crystal, space group, system, theory, remark, result
reaction Co(iPr-amd)2* → Co(iPr-amd)* + iPr-amd* on Co/Si-terminated CoSi(100), -, "iPr-amd: N,N'-diisopropylacetamidinate", harmonic transition-state theory on r2SCAN+rVV10//rev-vdW-DF2, "the same calculation in rev-vdW-DF2 missed its lab check on barriers; the energy of spin polarization is rev-vdW-DF2's; close to its periodic image, so may depend on the cell's size; may be bound too weakly, as this method favours another spin; no saddle was found on the path; the slab's lower magnetic state isn't used", "log10 of the reverse rate constant in s⁻¹ at 300 °C, per site at unit coverages 4.6; log10 of the reactive sticking coefficient at 300 °C 0.0"
an In vacancy near the interface of Al2O3 on In0.5Ga0.5As(110), -, "2.6 Å into the In0.5Ga0.5As from interface 2, the lower (110) face of In0.5Ga0.5As against Al2O3, at a site bonded to 4 As", TASK, one site in one model; includes a wider rearrangement of the stack; the carrier is trapped on other atoms nearby; the defect moves or rebonds away from this site; not converged with the cell's size; an unsure charge correction; the same calculation in HSE06 missed its lab check, effective U for charge state -1 2.85 eV
α-quartz SiO2, -, "complex of substitutional P on the Si site and substitutional Ga on the Si site, charge +1, spin 1/2, about C1 symmetry, nucleus: P with 4 O at 1.50 to 1.54 Å, part of the defect, 4.32 Å from the atom with the most spin", HSE, "HSE06, which gave the structure, may spread the hole too far; the isotropic part lacks core polarization", ³¹P principal hyperfine coupling constant (smallest in magnitude) -1.10 MHz; intermediate-magnitude principal value of the ³¹P hyperfine tensor -1.89 MHz; largest-magnitude eigenvalue of A(³¹P) -1.94 MHz
CH2CHCHCO* on Al/Ru-terminated RuAl(110), -, -, RPBE//rev-vdW-DF2, the same calculation in rev-vdW-DF2 missed its lab check on binding energies, "harmonic ΔG_ads at 200 °C, 10 Pa 0.15 eV; harmonic ΔG_ads at 300 °C, 10 Pa 0.46 eV; harmonic ΔG_ads at 400 °C, 10 Pa 0.77 eV"
Al(C2H5)3 on Al-terminated Al3Ta(110) with 17.2 preadsorbed Al atoms per nm², -, 1.4 nm² surface supercell, rev-vdW-DF2, -, minimum Al(ads)-Al(surf) bond distance 2.87 Å; maximum Al–C bond distance in the adsorbate 2.02 Å; C-C bond length of the adsorbed species 1.53 Å
(2×1)-reconstructed Si0.5Ge0.5(100) surface with each dimer atom terminated by one hydrogen atom, -, "etch step (*Ge)GeH3 + *Ge-H → *Ge + *Ge + GeH4(g) (GeH4 leaving, with a neighbour's H; once the site has reacted with 2 H2), 1.22 nm² supercell", HSE06-D3(BJ)//r2SCAN+rVV10, r2SCAN+rVV10 missed its lab check on desorption; may include the relief of strain in an etched pit; one random arrangement of the alloy, energy change on reaction to the separated products 1.61 eV; desorption energy of the gas-phase product 0.38 eV
zincblende ZnSe, F-43m, "substitutional In on the Zn site, charge +1, defect conc. 1E20 cm-3, w/o free-carrier scattering", HSE06 (partly with r2SCAN force constants) + T-matrix and Boltzmann transport, the same calculation in r2SCAN missed its lab check on dopants that give free carriers; the defect's scattering is probably a little low, mode-averaged phonon-defect scattering rate at 0.5 THz with only the interatomic force constants (IFCs) perturbed 0.0070 ns⁻¹; mode-averaged phonon-defect scattering rate at 1 THz with only the interatomic force constants (IFCs) perturbed 0.16 ns⁻¹; mode-averaged phonon-defect scattering rate at 1.5 THz with only the interatomic force constants (IFCs) perturbed 1.3 ns⁻¹; mode-averaged phonon-defect scattering rate at 2 THz with only the interatomic force constants (IFCs) perturbed 14 ns⁻¹; mode-averaged phonon-defect scattering rate at 3 THz with only the interatomic force constants (IFCs) perturbed 7.9 ns⁻¹
m-ZrO2, -, "complex of substitutional Sc on the Zr site and substitutional Al on the Zr site, charge -1, spin 1/2, about C1 symmetry, nucleus: Zr with 7 O at 2.05 to 2.30 Å, 4.76 Å from the atom with the most spin", DD-PBE0 on HSE06 geometries, this charge is never the stable one; the isotropic part lacks core polarization, "b(⁹¹Zr) (axial hf coupling, A∥ = a + 2b) -0.49 MHz"
diffusion of the interstitial H along the (110) twin boundary in MnP-type NiSi, -, -, r²SCAN, not checked against measurements, "activation energy for migration along [001] 0.31 eV; activation energy for migration along [1-10] 0.31 eV; minimum migration barrier over directions, relative to the bulk value 0.04 eV; migration barrier in the easiest direction minus the bulk's, plus the segregation energy -0.03 eV"
the reaction SiH2I2* → SiHI2* + H* on Si-terminated IrSi(011) (axes b < a < c) precovered with 2.5 CH2CHCH2 per nm², -, 1.57 nm² cell, optB88-vdW//rev-vdW-DF2, the same calculation in rev-vdW-DF2 missed its lab check on clean surfaces' barriers; it binds differently on the clean surface, "TS energy shift, covered minus clean surface, gas-referenced 0.42 eV"
reaction of gaseous SiH2I2 with Si(CH3)3(N(CH3)2) to give SiH2IN(CH3)2 and SiI(CH3)3, -, -, ωB97M-V//ωB97X-D3(BJ), -, Eckart tunneling correction factor for the highest transition state at 100 °C 1; Eckart tunneling correction factor for the highest transition state at 200 °C 1; Eckart tunneling correction factor for the highest transition state at 300 °C 1; Eckart tunneling correction factor for the highest transition state at 400 °C 1
"Si(100)-(2×1), with one NH2 and one H on each dimer, and every NH2 on the same side of the row", -, "N atom (in N2, which has no bond to the surface; bonded to N; one of 2 alike) of reacted N2O (split into N2 (with no bond to the surface) and O (on Si)), coverage 0.85 per nm²", r2SCAN ΔSCF on r2SCAN+rVV10 geometries, "other products may be lower; less sure, as electrons probably drifted into a level that the hole pulls down; a charge-transfer final state, so the main line may lie higher", "E_B(N 1s) (adsorbate-free surface E_vac = 0, calibrated to one experimental line) 405.49 eV"
"O/Ru(0001) at θ = 1/4 ML, hcp hollow sites, (2×2)", -, "band of the symmetric C-H stretch of CH3 bonded to O (one mode per cell) at the reacting site after the step MeOH → OMe* + H* (MeOH dissociates at a bond to H), 1.0 nm² supercell", r2SCAN+rVV10, the product may have lower forms, average bond length for the stretching mode 1.093 Å; longitudinal Cartesian force constant between the bonded atoms 30.1 eV/Å²
aqueous wet-etch step in which two HF together break the Si-N bond of the SiCN model Si(CH3)3-NHSiH3, -, "associative mechanism, 3 additional explicit waters, preformed etchant complex at 1 mol/L", PBE0-D3(BJ)/SMD//B3LYP-D4, this method missed its lab check, "G_rel of the reactant complex (RC) at 25 °C, with the infinitely separated reactants set to zero 11.9 kJ mol⁻¹; ΔG at 25 °C from the separated reactants to the first transition state (Si–F bond formation with hydrogen transfer) 40.3 kJ mol⁻¹; G_rel of the intermediate (adduct, 25 °C, separated reactants as reference) 24.3 kJ mol⁻¹; relative Gibbs energy of the post-reaction complex (25 °C, separated reactants as zero) -30.2 kJ mol⁻¹"
[Ce(CH4N2O)(H2O)7]³⁺ complex in water, -, "dodecahedral, doublet, ligand bound by 1 carbonyl O; ligand, in any protonation state: urea", B3LYP-D4/C-PCM with no outer waters, -, bond length from Ce to the ligand's carbonyl O 2.419 Å; shortest bond distance between cerium and an aqua ligand 2.572 Å; max. cerium–water bond length r(Ce–O_w) 2.607 Å
"vacancy-compensated Ba-doped Pca2₁ HfO2, Ba on 6.25% of cation sites and vacancies on 3.12% of O sites", -, "0% biaxially strained (111) film, disorder represented by a single Hf30Ba2O62 SQS, concerted polarization flip via Pbcm as the oxygens pass between cations from one side of their plane to the other", DFT-LDA, the same calculation in r2SCAN+rVV10 missed its lab check; real films switch at far lower fields, "ideal coercive field from the steepest point of the switching energy profile, forward 20.9 MV/cm; intrinsic E_c from the steepest slope of the path (backward) 18.0 MV/cm"